With DFT (LDA), we obtain for a GaTi3(111) slab in #221 (9.2 Å slab) (remark: doubtful: it includes the strain energy of another functional's geometry) a surface formation energy of 2.15 J/m^2.
Calculations on a Pt5Co(10-10) slab in #189 (4.1 Å slab) with DFT-PBEsol yield a surface formation energy of 2.38 J/m^2.
Calculations on a Co4Ir3(11-20) slab in #166 (5.2 Å slab) with DFT-r2SCAN yield a surface formation energy of 2.62 J/m^2.
Calculations on a Pd3Ge(010) slab in #62 (11.6 Å slab) with DFT-HSE06 (remark: doubtful: it includes the strain energy of another functional's geometry) yield a surface formation energy of 1.53 J/m^2.
With DFT-PBEsol, we obtain for a NaPoSe2(101) slab in #141 (16.0 Å slab) a surface formation energy of 0.26 J/m^2.
With DFT-PBEsol, we obtain for a Cu2Ag7(010) slab in #2 (9.6 Å slab) a surface formation energy of 1.29 J/m^2.
With PBEsol+D4, we obtain for a ULi2N2(11-20) slab in #164 (5.2 Å slab) a surface formation energy of 1.66 J/m^2.
With DFT-r2SCAN, we obtain for a HfScN2(11-20) slab in #166 (4.8 Å slab) a surface formation energy of 3.26 J/m^2.
With DFT-HSE06, we obtain for a NiTiSi(10-10) slab in #189 (15.7 Å slab) (remark: doubtful: it includes the strain energy of another functional's geometry) a surface formation energy of 2.78 J/m^2.
With DFT-r2SCAN, we obtain for a RuMnCaSi2(100) slab in #119 (7.9 Å slab) a surface formation energy of 1.76 J/m^2.
With MS-B86bl, we obtain for an AlTi3O(110) slab in #63 (8.7 Å slab) (remark: doubtful: it includes the strain energy of another functional's geometry) a surface formation energy of 2.10 J/m^2.
Calculations on the (10-11) surface of Co4Cu in R-3m (8.5 Å film) with DFT-r2SCAN yield a surface formation energy of 2.45 J/m^2.
Calculations on the (10-10) surface of PdF3 in P321 (15.6 Å film) with DFT-PBEsol yield a surface formation energy of 0.34 J/m^2.
Calculations on the (11-20) surface of TiZnGa in P63/mmc (4.2 Å film) with DFT-PBEsol yield a surface formation energy of 1.51 J/m^2.
With DFT-r2SCAN, we obtain for the (11-20) surface of MgLaSc2Pd4 in R-3m (11.4 Å film) a surface formation energy of 1.22 J/m^2.
With DFT-HSE06, we obtain for a sodium nickel oxide(010) slab in #59 (11.3 Å slab) (remark: doubtful: it includes the strain energy of another functional's geometry) a surface formation energy of -0.02 J/m^2.
Calculations on a W5Ta4(101) slab in #139 (12.1 Å slab) with DFT-r2SCAN yield a surface formation energy of 3.55 J/m^2.
Experimentally, Sn (I41/amd) has a mean surface energy of 0.685 J/m² (solid-vapour, at the melting point). With r2SCAN+SOC, we obtain for the (101) surface of bct Sn in I4/mmm (7.7 Å film) a surface formation energy of 0.31 J/m^2.
Calculations on the (001) surface of Ni5Si in Pmmn (9.8 Å film) with MS-PBEl (remark: doubtful: it includes the strain energy of another functional's geometry) yield a surface formation energy of 2.47 J/m^2.
With DFT-PBEsol, we obtain for a ReK3H6(110) slab in #225 (9.0 Å slab) a surface formation energy of 0.35 J/m^2.
With DFT-r2SCAN, we obtain for a NiAs-type barium oxide(10-10) slab (16.2 Å slab) a surface formation energy of 0.70 J/m^2.
With PET-OMat-S (machine-learned potential), we obtain for a GaCr2N(11-20) slab in #160 (8.5 Å slab) a surface formation energy of 1.72 J/m^2.
Calculations on a Zn6Zr2Sc(10-10) slab in #191 (12.8 Å slab) with DFT (LDA) (remark: doubtful: it includes the strain energy of another functional's geometry) yield a surface formation energy of 1.99 J/m^2.
Calculations on a BiCuSr(11-20) slab in #194 (4.6 Å slab) with DFT-HSE06 (remark: doubtful: it includes the strain energy of another functional's geometry) yield a surface formation energy of 0.64 J/m^2.